First-principles data

When the reaction O-H* + Mo(NMe2)4 → O-Mo(NMe2)3* + HNMe2 (Mo(NMe2)4 = tetrakis(dimethylamido)molybdenum) on wurtzite CoO(0001) with 5.7 bridging OH per nm² (a model of native cobalt oxide) (lateral cell area: 1.40 nm²) is calculated with r2SCAN+rVV10, the length of the Mo-O bond created by the reaction, measured in the product is 1.91 Å. When interstitial Li in amorphous ZnSnO3 (E_F − E_VBM = E_g/2) is calculated with DD-PBE0 on r2SCAN geometries (remark: not checked against measurements; a learned potential made the glass), the lowest-energy charge state is 1 e. We ran transition-state theory on HSE06-D3(BJ)//r2SCAN+rVV10 on the reaction O-H* + Hf(NEtMe)4 → O-Hf(NEtMe)3* + HNEtMe (Hf(NEtMe)4 = tetrakis(ethylmethylamido)hafnium) at a full inhibitor layer of bis(dimethylamino)dimethylsilane (bound by SiMe2(NMe2)2 + H* → SiC4H12N* + C2H7N; 1.7 per nm²), less one molecule per cell, on amorphous HfO2 surface with an OH density of 6.7 nm⁻² (A = 1.19 nm², P = 10 Pa) (remark: not checked against measurements; crowded by its periodic images; one patch of a glass that a learned potential made; other bonds change too; with estimated vibrations) and found that its log10 of the net turnover frequency in s⁻¹ at 150 °C, neglecting competing reactions is 4.1, its log10 of the net turnover frequency in s⁻¹ at 250 °C, neglecting competing reactions is 4.1 and its log10 of the net turnover frequency in s⁻¹ at 350 °C, neglecting competing reactions is 4.0. We ran r2SCAN+rVV10+SOC on the C_B–H_ad complex in free-standing monolayer h-BN (remark: the same atoms are lower as another defect; one charge is never the lowest in HSE06 (negative U); such values missed their lab check) and found that its double donor level (+1/+2) above E_v is -0.98 eV and its (+2/+1) transition level referenced to vacuum is -7.02 eV. When the gas-phase ion-pair formation e⁻ + InMe(NH3) → In(NH3)⁺ + CH3⁻ + e⁻ is calculated with CCSD(T)//ωB97X-D3(BJ) (remark: not checked against measurements), the 0 K thermochemical threshold energy is 7.13 eV. We ran ωB97M-V//ωB97X-D3(BJ) on the process e⁻ + W(CO)4(PF3) → W(CO)4 + PF3⁻ (dissociative attachment, gas phase) (remark: not checked against measurements) and found that its 0 K thermochemical threshold energy is 2.13 eV. When a C atom (in C6H15NSi; bonded to H, N and 2 C; one of 2 alike) of reacted SiH3(NiPr2) (split into C6H16NSi (on W) and H (on W)) on W(110) (clean surface) (coverage 0.88 × 10¹⁴ cm⁻²) is calculated with RPBE ΔSCF on r2SCAN+rVV10 geometries (remark: its lab check passed, but had no case like this; other products may be lower), the C 1s XPS peak position on a Fermi-referenced binding-energy scale calibrated with one measured line is 285.67 eV. When gaseous AsFBr2⁺ (doublet, cation of: dibromofluoroarsine) is calculated with ωB97X-D3(BJ), the harmonic vibrational frequency of mode 1 of 6 (ascending order) is 99 cm^-1, the harmonic vibrational frequency of mode 2 of 6 (ascending order) is 187 cm^-1, the harmonic vibrational frequency of mode 3 of 6 (ascending order) is 190 cm^-1, the harmonic vibrational frequency of mode 4 of 6 (ascending order) is 311 cm^-1, the harmonic vibrational frequency of mode 5 of 6 (ascending order) is 376 cm^-1 and the harmonic vibrational frequency of mode 6 of 6 (ascending order) is 781 cm^-1. We ran LC-ωPBE-D3(BJ)/SMD//B3LYP-D4 on the aqueous reaction in which a water molecule, assisted by HF, cleaves the Si-Cl bond of SiH3-Cl (associative attack at 1 molar etchant, with 3 more water molecules included explicitly) (remark: this method missed its lab check) and found that its ΔG(separated reactants → reactant complex) at 25 °C is 24.9 kJ mol⁻¹, its Gibbs free energy of the intermediate (adduct) relative to the separated reactants at 25 °C is 25.5 kJ mol⁻¹, its Gibbs energy change from the separated reactants to transition state 2 (Si–Cl bond scission accompanied by 4 hydrogen transfers) at 25 °C is 32.1 kJ mol⁻¹ and its ΔG_PC relative to isolated reactants (T = 25 °C) is 9.0 kJ mol⁻¹. We ran ωB97M-V/SMD//B3LYP-D4 with no outer waters and a literature proton hydration energy on [HfF(OH)(H2O)5]2+ = [HfF(OH)2(H2O)4]+ + H+ (aqueous) (remark: this method missed its lab check; the method's mean absolute error on like measurements is 4.1 log units) and found that its −log₁₀ K_a (T = 25 °C) is -1.5 and its standard Gibbs free energy of reaction at 25 °C is -8.4 kJ mol⁻¹. We ran rev-vdW-DF2 on the band of the rock of CH3 bonded to N (the 2nd highest in wavenumber of 3 such; 3 modes per cell) at the reacting site after the step O-H* + Hf(NMe2)4 → O-Hf(NMe2)3* + HNMe2 on OH/H-terminated Ge(100)-(2×1) (one of each per dimer, all OH on the same side of the dimer row) (lateral cell size 1.3 nm²) (remark: the product may have lower forms) and found that its intensity-weighted mean harmonic frequency is 1118 cm^-1. When bis(ethylcyclopentadienyl)ruthenium adsorbed on a full inhibitor layer of butanethiol (bound by BuSH + OH* → C4H9S* + H2O; 2.7 per nm²) on amorphous TiO2 surface with an OH density of 4.1 nm⁻² (lateral cell area: 1.46 nm²) is calculated with transition-state theory on optB88-vdW//r2SCAN+rVV10 (remark: not checked against measurements; one patch of a glass that a learned potential made; with estimated vibrations), the Arrhenius E_des for intact molecular desorption at 250 °C is 1.03 eV, the log10 k_des (k_des in s⁻¹) for desorption of the intact molecule at 150 °C is 5.9, the log10 k_des (k_des in s⁻¹) for desorption of the intact molecule at 250 °C is 8.3 and the log10 k_des (k_des in s⁻¹) for desorption of the intact molecule at 350 °C is 9.9. We ran DD-PBE0 on HSE06 geometries on interstitial vanadium (V, which isn't a vacancy) in diamond cubic Si (Fd-3m) (charge 0, spin 5/2, about Td symmetry, nucleus: Si with 4 Si at 2.35 to 2.40 Å and 1 V at 2.72 Å, 2.72 Å from the atom with the most spin, mean of 6 alike) (remark: the ground state is unsure) and found that its atomic spin population (Voronoi partitioning) is 0.095 electrons. We ran ωB97M-V/SMD//B3LYP-D4 on the second transition state in the aqueous cleavage of the Si-H bond of SiH(GeH3)2-H (a cluster model of SiGe) by F⁻ (3 further explicit waters, etchant at 1 mol/L, associative path; at this point: Si-H breaks and H transfer) and found that its Wiberg bond order between the central Si and the leaving H is 0.18, its partial charge on the central Si from IAO population analysis is 0.73 e and its q_IAO(leaving H) is -0.24 e. We ran r2SCAN+rVV10 on one NH3 molecule in amorphous SiOCN network in which 11% of the atoms are hydrogen (simulation cell Si40O40N18C10H14) (static structure, most stable location in one simulation box, center-to-nearest-atom distance in undisturbed glass: 1.99 Å, shortest contact: N···H 1.87 Å) (remark: the glass is a bond-switching model) and found that its total Bader charge of the molecule is 0.04 e, its longest intramolecular bond length is 1.021 Å, its maximum displacement magnitude among the glass matrix atoms is 0.17 Å and its ΔE_strain of the amorphous host is 0.06 eV. When the gas-phase reaction IrCp(CO)(thf) → IrCp(thf) + CO (thf: tetrahydrofuran) is calculated with a collision-limit estimate on CCSD(T)//PBE0-D3(BJ) (remark: not checked against measurements), the log₁₀ of the upper-bound high-pressure-limit rate coefficient in s⁻¹ at 200 °C is -11.2, the log₁₀ of the upper-bound high-pressure-limit rate coefficient in s⁻¹ at 300 °C is -5.9 and the log₁₀ of the upper-bound high-pressure-limit rate coefficient in s⁻¹ at 400 °C is -2.2. We ran r2SCAN+rVV10//rev-vdW-DF2 on CCHCH(O)CHCC adsorbed on the Ru(10-11) surface (remark: the same calculation in rev-vdW-DF2 missed its lab check) and found that its ΔE_f (vs. CH4(g), H2O(g), H2(g)) is 6.12 eV. We ran RPBE + transition-state theory with r2SCAN vibrations on V_Al-V_Ta divacancy in tetragonal Al3Ta (I4/mmm) (tetragonal D0_22-ordered, space group I4/mmm (No. 139)) (remark: the same calculation in r2SCAN missed its lab check on diffusion in compounds; a lower path may exist) and found that its log10 D_defect (cm²/s) at 300 °C, in-plane (⊥ c) is -21.4. We ran optB88-vdW//rev-vdW-DF2 on Al(CH2CHCH2)(N(CH3)2)2 adsorbed on Al/Ir-terminated IrAl(110) (remark: the same calculation in rev-vdW-DF2 missed its lab check) and found that its binding energy to the surface (negative if bound) is -3.68 eV and its formation energy (reference phases: Al(s), CH4(g), NH3(g), H2(g)) is 2.66 eV. When a neutral Sn atom on Si's site in H-covered Si(001)-2×1, strained by +1.5% in its plane (2.44 nm² cell) is calculated with r2SCAN+rVV10 (remark: its k-points omit Γ, so the gap may be too wide), the calculated gap of the thin slab with its surface states (with Sn in the fourth atomic layer (between the dimer rows)) is 1.28 eV and the calculated gap of the thin slab with its surface states (with Sn in the fourth atomic layer (under a dimer row)) is 1.28 eV. We ran r2SCAN on r2SCAN+rVV10 geometries on the reaction Si-C + HF → Si-F + H-C of one molecule with one Si-C bond in hydrogenated a-SiCN containing 21 atom % H (Si46N32C26H28 supercell) (for one 1.91 Å Si–C bond selected for low product energy, attacked Si coordinated by 2 N and 2 C, leaving C by 1 H and 3 Si, at 84°, 114° and 122° to the breaking bond) (remark: barely checked against measurements; the glass is a bond-switching model; this glass's gap and easiest reactions may be those of defects; probably about 0.2 eV too low, to judge by coupled cluster on molecules) and found that its transition state energy E_TS (referenced to the free gas and pristine glass) is 0.82 eV and its activation energy relative to the molecule's lowest-energy state next to the bond is 1.36 eV. We ran RPBE//rev-vdW-DF2 on the elementary step Al(C2H5)3* → Al(C2H5)2* + C2H5* on the Al/Ni termination of NiAl(110) in the presence of 22.4 preadsorbed Ni atoms/nm² (simulation cell of 0.94 nm² in the surface plane) (remark: the surface itself rearranges; the program warned about an electronic state; the layer rearranges into a lower form than its reference; no saddle was found on the path; a reactant or product has no intact minimum; further bonds break past the saddle) and found that its apparent barrier along the proposed path, referenced to the gas-phase reactant is -1.55 eV and its change in energy of the proposed path's highest point on going from the clean to the covered surface, both measured from the gas is -1.97 eV. When CF3COOH adsorbed on bare θ-TaN(0001), ending in Ta (coverage 1.12 per nm², intact) is calculated with vdW-DF2 (remark: the surface is metastable, as it has a lower form; at best metastable, as a reacted form is lower in r2SCAN+rVV10), the shortest bond from adsorbate C to surface Ta is 2.24 Å. We ran PBE0-D3(BJ)/SMD//B3LYP-D4 on the aqueous cleavage of the Si-Si bond of SiH2(OH)-SiH3 (a cluster model of silicon) by water (3 further explicit waters, in pure water, direct path with no adduct) (remark: this method missed its lab check) and found that its effective activation Gibbs energy at 25 °C (maximum rise above the lowest preceding minimum, reactants included) is 101.2 kJ mol⁻¹ and its common logarithm of the transition-state theory (TST) rate per bond per second in pure water at 25 °C is -4.9.